[r²SCAN] amorphous InGaZnO4, O atom (bonded to 1 In, 1 Ga and 2 Zn; 3.06 Å from the defect) at an O vacancy (charge 0; the missing O was bonded to 1 Ga and 2 Zn; nearest metals Ga at 1.5 Å, Zn at 1.5 Å, Zn at 2.2 Å, Ga at 3.2 Å and Ga at 3.6 Å) (remark: such values missed their lab check; a learned potential made the glass): ¹⁷O QCC (C_Q) = -2.71 MHz, EFG asymmetry parameter η = 0.56